DFT results

Pb3CdBi (P21/m, monoclinic) | PBEsol | crystal density: 10.84 g/cm^3 | avg. NN distance rNN: 3.220 Å | cell length a: 4.903 Å | b-axis length: 4.663 Å | lattice constant c: 12.79 Å | β angle of the conventional unit cell: 98.59 degrees
LaCsSeTe (R3m, rhombohedral) | HSE06 | crystal density: 4.990 g/cm^3 | avg. NN distance rNN: 3.269 Å | cell length a: 4.610 Å | lattice constant c: 25.95 Å | ⟨dNN⟩ (Cs site, 6-fold coordination): 3.755 Å
SnMg5Se4Te2 (P3m1, trigonal) | PBEsol | crystal density: 3.734 g/cm^3 | avg. NN distance rNN: 2.636 Å | cell length a: 4.379 Å | lattice constant c: 21.73 Å | ⟨dNN⟩ (Sn site, 4-fold coordination): 2.934 Å
Fe2Te (C2/m) | PBEsol | crystal density: 8.259 g/cm^3 | avg. NN distance rNN: 2.474 Å | cell length a: 12.68 Å | b-axis length: 3.927 Å | β angle of the conventional unit cell: 97.51 degrees | average distance from the Fe site to its first coordination shell: 2.683 Å
BaSrLi2P2 (P-3m1, trigonal) | r2SCAN | crystal density: 3.498 g/cm^3 | avg. NN distance rNN: 2.805 Å | cell length a: 4.439 Å | lattice constant c: 8.367 Å | ⟨dNN⟩ (Li site, 3-fold coordination): 2.564 Å
CsRbNaYCl6 (F-43m), -1.6% biaxial strain in the (001) plane | PBEsol | crystal density: 3.097 g/cm^3 | avg. NN distance rNN: 2.813 Å | shortest Rb nearest-neighbour distance: 3.691 Å | maximum first-shell bond length around rubidium: 3.735 Å | strain perpendicular to the (001) plane: 0.716 %
Co5CuAg6 (Cmmm, orthorhombic) | PBEsol | crystal density: 10.06 g/cm^3 | avg. NN distance rNN: 2.576 Å | cell length a: 3.770 Å | b-axis length: 11.26 Å | lattice constant c: 7.824 Å | ⟨dNN⟩ (Ag site, 14-fold coordination): 2.848 Å
InGa4P4Sb (Cm) | r2SCAN | crystal density: 4.651 g/cm^3 | avg. NN distance rNN: 2.401 Å | cell length a: 13.32 Å | b-axis length: 4.009 Å | lattice constant c: 9.837 Å | β angle of the conventional unit cell: 119.6 degrees
Ni2AgS4 (P2/m, monoclinic) | r2SCAN | crystal density: 4.916 g/cm^3 | avg. NN distance rNN: 2.270 Å | cell length a: 6.000 Å | b-axis length: 6.957 Å | lattice constant c: 6.439 Å | β angle of the conventional unit cell: 117.3 degrees
Ga2SiO (I-42d, tetragonal) | r2SCAN | crystal density: 4.594 g/cm^3 | avg. NN distance rNN: 2.147 Å | cell length a: 5.030 Å | lattice constant c: 10.49 Å | ⟨dNN⟩ (Ga site, 2-fold coordination): 2.075 Å
CoRh6Ag (P4/mmm, tetragonal) | PBEsol (remark: not the ground state) | crystal density: 12.00 g/cm^3 | avg. NN distance rNN: 2.623 Å | cell length a: 5.382 Å | lattice constant c: 3.746 Å | ⟨dNN⟩ (Ag site, 12-fold coordination): 2.713 Å
MgAg2SiTeSe3 (Cm) | HSE06 | crystal density: 4.913 g/cm^3 | avg. NN distance rNN: 2.447 Å | cell length a: 8.434 Å | b-axis length: 8.256 Å | lattice constant c: 7.413 Å | β angle of the conventional unit cell: 124.1 degrees
Ba2WCuO6 (I4/mmm, tetragonal) | r2SCAN | crystal density: 7.592 g/cm^3 | avg. NN distance rNN: 2.108 Å | cell length a: 5.556 Å | lattice constant c: 8.759 Å | ⟨dNN⟩ (Cu site, 4-fold coordination): 1.991 Å
CrCo12Sn3 (P4/mmm, tetragonal) | PBEsol (remark: doubtful) | crystal density: 9.784 g/cm^3 | avg. NN distance rNN: 2.503 Å | cell length a: 3.624 Å | lattice constant c: 14.41 Å | ⟨dNN⟩ (Co site, 12-fold coordination): 2.559 Å
Ti3Ir2Cu2Al (Pmm2, orthorhombic) | PBEsol | crystal density: 9.863 g/cm^3 | avg. NN distance rNN: 2.513 Å | cell length a: 4.304 Å | b-axis length: 4.364 Å | lattice constant c: 6.114 Å | ⟨dNN⟩ (Ir site, 14-fold coordination): 2.814 Å
Cu2HgSiSSe3 (Cm, monoclinic) | r2SCAN | crystal density: 5.983 g/cm^3 | avg. NN distance rNN: 2.302 Å | cell length a: 8.031 Å | b-axis length: 8.056 Å | lattice constant c: 6.670 Å | β angle of the conventional unit cell: 126.5 degrees
Cd3SeTe2 (C2/c) | r2SCAN | crystal density: 6.940 g/cm^3 | avg. NN distance rNN: 2.882 Å | cell length a: 7.315 Å | b-axis length: 12.81 Å | lattice constant c: 7.292 Å | β angle of the conventional unit cell: 109.9 degrees
Ca3Ni7SiGe (R-3m, rhombohedral), R-3m configuration, 0% heteroatomic pairs | r2SCAN | crystal density: 5.900 g/cm^3 | avg. NN distance rNN: 2.494 Å | cell length a: 5.184 Å | lattice constant c: 45.85 Å
As7PS12 (Pm) | HSE06+D3 | crystal density: 3.583 g/cm^3 | avg. NN distance rNN: 2.250 Å | cell length a: 11.12 Å | b-axis length: 3.484 Å | lattice constant c: 11.24 Å | β angle of the conventional unit cell: 90.38 degrees
CdAuP (P63/mmc, hexagonal) | r2SCAN | crystal density: 9.486 g/cm^3 | avg. NN distance rNN: 2.648 Å | cell length a: 4.183 Å | lattice constant c: 7.865 Å | ⟨dNN⟩ (Cd site, 12-fold coordination): 3.114 Å
CdBi2O6 (P-31m) | r2SCAN | crystal density: 8.134 g/cm^3 | avg. NN distance rNN: 2.145 Å | cell length a: 5.556 Å | lattice constant c: 4.782 Å | ⟨dNN⟩ (Cd site, 6-fold coordination): 2.346 Å
Na2HfF6 (Immm, orthorhombic) | PBEsol | crystal density: 4.997 g/cm^3 | avg. NN distance rNN: 2.157 Å | cell length a: 3.742 Å | b-axis length: 5.415 Å | lattice constant c: 11.10 Å | ⟨dNN⟩ (Hf site, 8-fold coordination): 2.123 Å
Mg4STe3 (P3m1, trigonal) | PBEsol | crystal density: 3.501 g/cm^3 | avg. NN distance rNN: 2.647 Å | cell length a: 4.422 Å | lattice constant c: 14.35 Å | ⟨dNN⟩ (Mg site, 4-fold coordination): 2.708 Å
C26H12Te8 (P-1) | rVV10 | crystal density: 3.044 g/cm^3 | avg. NN distance rNN: 1.356 Å | cell length a: 6.540 Å | b-axis length: 13.49 Å | lattice constant c: 17.30 Å | ⟨dNN⟩ (Te site, 2-fold coordination): 2.105 Å